First-principles data

* hydrogen-covered silicon (001)-2×1 surface with its in-plane lattice parameter changed by +1.5%, reaction Si3H8(g) + H* → SiH3* + Si2H6(g) (exchange with a surface group; the molecule's Si atom gives one of its own H atoms to the leaving group, and takes the surface's) at a surface Si atom, surface supercell of 2.44 nm²: ωB97M-V//r2SCAN+rVV10 with a CCSD(T) cluster correction (remark: not checked against measurements; the saddle covers only part of the step) surface reaction barrier from the adsorbed reactant, E_act 2.12 eV, E_TS − E(separated reactants) 1.52 eV, reverse barrier from the adsorbed products 2.15 eV, overall barrier height, largest energy difference between any state and a later, higher one, counting desorption 2.12 eV
* hydroxylated α-cristobalite SiO2(101) with 4.9 single silanols per nm², reaction O-SiMe3* + SiH2Cl2 → O-SiH2Cl* + SiMe3Cl (inhibitor's displacement; following O-H* + SiMe3(NMe2) → O-SiMe3* + HNMe2; the grafted Si is bonded to one O of the surface), surface supercell of 1.63 nm²: ωB97M-V//r2SCAN+rVV10 with a CCSD(T) cluster correction (remark: not checked against measurements) surface reaction barrier from the adsorbed reactant, E_act 2.43 eV, E_TS − E(separated reactants) 1.97 eV, overall barrier height, largest energy difference between any state and a later, higher one, counting desorption 2.43 eV
* amorphous Si3N4 with F and NH surface densities of 4.3 and 4.3 nm⁻², respectively, reaction RuO4 → RuO3* + O* (with further changes of bonds, opening one of the surface's Si-N bonds), supercell area of 1.16 nm²: r2SCAN+rVV10 (remark: this method missed its lab check on barriers; a higher saddle may lie on the way; an unconfirmed saddle; its edge-sharing tetrahedra may be unusually reactive; one patch of a glass that a learned potential made; the slab has a lower form) E_TS − E_IS, with the adsorbed state as initial state (IS) 0.97 eV, energy of the transition state with respect to the separated reactants 0.40 eV